{"compound": "Al2CO", "space_group": "R-3m, rhombohedral", "system": "+1% biaxial strain in the (11-20) plane", "method": "vdW-DF", "volume [Å³ per atom]": 10.6}